Computed values

With r2SCAN+rVV10, we obtain for PtTeBr₂ (space group P1̄) a G of 14.1 GPa, a modulus of elasticity in tension of 35.8 GPa, a Poisson ratio of 0.27, a mass per unit volume of 7.47 g/cm³, a bulk modulus of 20.7 GPa and a universal anisotropy index A^U of 3.4. Calculations on La₃Fe₂Si₂N₃ (space group I4/mmm) with r²SCAN yield a G of 68.8 GPa, a modulus of elasticity in tension of 176 GPa, a Poisson ratio of 0.28, a mass per unit volume of 6.42 g/cm³, a bulk modulus of 134 GPa and a universal anisotropy index A^U of 0.42. Calculations on SrSc₂Si₃O₁₀ (space group P2₁/m) with r²SCAN yield a G of 58.2 GPa, a modulus of elasticity in tension of 150 GPa, a Poisson ratio of 0.29, a mass per unit volume of 3.63 g/cm³, a bulk modulus of 116 GPa and a universal anisotropy index A^U of 0.70. Calculations on Y₂RuIrZn (space group Imm2) with r²SCAN yield a G of 39.3 GPa, a modulus of elasticity in tension of 106 GPa, a Poisson ratio of 0.35, a mass per unit volume of 8.95 g/cm³, a bulk modulus of 117 GPa and a universal anisotropy index A^U of 0.56. Calculations on orthorhombic GeS2 (space group Fdd2) with r2SCAN+rVV10 yield a G of 14.6 GPa, a modulus of elasticity in tension of 36.1 GPa, a Poisson ratio of 0.24, a mass per unit volume of 2.99 g/cm³, a bulk modulus of 20.3 GPa and a universal anisotropy index A^U of 2.0. Experiment gives it a density of 2.94 g/cm³ (orthorhombic, single crystal). Experiment gives GeS2 (amorphous) a shear modulus of 8.9 GPa, a Young's modulus of 20 GPa and a bulk modulus of 13.5 GPa. With r²SCAN, we obtain for AgAu₄ (space group I4/m) a G of 23.9 GPa, a modulus of elasticity in tension of 67.8 GPa, a Poisson ratio of 0.42, a mass per unit volume of 17 g/cm³, a bulk modulus of 143 GPa and a universal anisotropy index A^U of 0.94. Calculations on Ag₇AlF₁₂ (space group P1̄) with r²SCAN yield a G of 13.7 GPa, a modulus of elasticity in tension of 37.7 GPa, a Poisson ratio of 0.38, a mass per unit volume of 6.17 g/cm³, a bulk modulus of 41.2 GPa and a universal anisotropy index A^U of 2.1. Calculations on HfNiP (space group P6̄m2) with r²SCAN yield a G of 103 GPa, a modulus of elasticity in tension of 262 GPa, a Poisson ratio of 0.28, a mass per unit volume of 10.4 g/cm³, a bulk modulus of 190 GPa and a universal anisotropy index A^U of 0.12. Calculations on LaZn₃Ga₃ (space group P2₁/m) with r²SCAN yield a G of 36.8 GPa, a modulus of elasticity in tension of 94.4 GPa, a Poisson ratio of 0.28, a mass per unit volume of 6.90 g/cm³, a bulk modulus of 70.6 GPa and a universal anisotropy index A^U of 1.0. Calculations on MgGa2Al2 (space group I4/mmm) with r²SCAN yield a G of 17.8 GPa, a modulus of elasticity in tension of 49.3 GPa, a Poisson ratio of 0.38, a mass per unit volume of 3.89 g/cm³, a bulk modulus of 67.7 GPa and a universal anisotropy index A^U of 15. Calculations on skutterudite-type nickel triphosphide with r²SCAN yield a G of 83.7 GPa, a modulus of elasticity in tension of 206 GPa, a Poisson ratio of 0.23, a mass per unit volume of 4.25 g/cm³, a bulk modulus of 127 GPa and a universal anisotropy index A^U of 0.03. As measured, it has a density of 4.16 g/cm³ (pycnometry). With r²SCAN, we obtain for Sr₂Cu₃AgSb₄ (space group P4̄m2) a G of 23.2 GPa, a modulus of elasticity in tension of 62.3 GPa, a Poisson ratio of 0.34, a mass per unit volume of 6.84 g/cm³, a bulk modulus of 64.9 GPa and a universal anisotropy index A^U of 0.14. With r2SCAN+U, we obtain for AlCrO4 (space group Cmmm) a G of 136 GPa, a modulus of elasticity in tension of 339 GPa, a Poisson ratio of 0.24, a mass per unit volume of 4.36 g/cm³, a bulk modulus of 219 GPa and a universal anisotropy index A^U of 1.1. With r²SCAN, we obtain for ScHfAl₂ (space group Cmmm) a G of 63.0 GPa, a modulus of elasticity in tension of 156 GPa, a Poisson ratio of 0.24, a mass per unit volume of 6.09 g/cm³, a bulk modulus of 98.1 GPa and a universal anisotropy index A^U of 0.96. Calculations on Sc₃Rh₂Zn (space group P4/mmm) with r²SCAN yield a G of 55.5 GPa, a modulus of elasticity in tension of 144 GPa, a Poisson ratio of 0.30, a mass per unit volume of 6.53 g/cm³, a bulk modulus of 118 GPa and a universal anisotropy index A^U of 0.07. With r²SCAN, we obtain for rubidium tetrafluoroaluminate (space group Pmmn) a G of 34.9 GPa, a modulus of elasticity in tension of 85.0 GPa, a Poisson ratio of 0.22, a mass per unit volume of 3.82 g/cm³, a bulk modulus of 50.2 GPa and a universal anisotropy index A^U of 0.67.